{"compound": "Fe5Ge2", "space_group": "Ibam", "system": "+1% biaxial strain in the (001) plane", "method": "SevenNet-0 (machine-learned potential)", "V/N [Å³ per atom]": 13}
{"compound": "VMgSbO6", "space_group": "Cm", "method": "PBEsol", "calculated minimum vertical band gap [eV]": 1.878}
{"compound": "ordered W0.25Mo0.75S0.25Se1.75", "space_group": "Pm", "method": "LDA", "calculated bandgap energy [eV]": 0.8}
{"compound": "Ir6AgNi", "space_group": "P4/mmm", "system": "same cell size and shape as PtAgIr6", "method": "PBEsol", "K_0 [GPa]": 265}
{"compound": "WScO4", "space_group": "I41/a", "system": "same cell size and shape as LuWO4", "method": "PBEsol", "calculated bandgap energy [eV]": 0.0}
{"compound": "VTaNbN3", "space_group": "P3m1", "system": "at 12 GPa", "method": "revTPSS", "electronic DOS in a window of about ±0.2 eV centered on the Fermi energy [states/eV per atom]": 0.569}
{"compound": "In5AlGa2PAs7", "space_group": "Pm", "method": "evGW@r2SCAN", "calculated bandgap energy [eV]": 0.8}
{"compound": "NbU2", "space_group": "P6/mmm", "method": "optB88-vdW", "electronic DOS in a window of about ±0.2 eV centered on the Fermi energy [states/eV per atom]": 1.610, "average Fermi velocity [10⁵ m/s]": 2.214}
{"compound": "BaBiSe2F", "space_group": "P4/nmm", "method": "AM05", "average electron effective mass [m₀]": 0.15}
{"compound": "HgNdPO", "space_group": "R-3m", "method": "PBEsol", "heat of formation [eV per atom]": -1.6}
{"compound": "NbNi2Ge2", "space_group": "I4/mmm", "method": "PBEsol", "frequency of the lowest Γ-point optical mode (negative values denote imaginary frequencies) [1/cm]": 129.7}
{"compound": "Zn9Mn3Y", "space_group": "C2/m", "method": "r²SCAN", "remark": "not the ground state; doubtful", "V/N [Å³ per atom]": 16}
{"compound": "VNbO4", "space_group": "Pmc21", "method": "r²SCAN", "Debye temperature (elastic) [K]": 417.5}
{"compound": "Hf3ZrO2", "space_group": "C2/m", "method": "SevenNet-0 (machine-learned potential)", "heat of formation [eV per atom]": -1.7}
{"compound": "AlGaInS3", "space_group": "Cm", "method": "r2SCAN+D3(BJ)", "calculated minimum vertical band gap [eV]": 2.002}
{"compound": "Cu5La", "space_group": "F-43m", "system": "same cell size and shape as LaAg5", "method": "r²SCAN", "average nearest-neighbor distance ⟨d_NN⟩ [Å]": 2.838, "mean radius of the first coordination shell around the copper site [Å]": 2.992}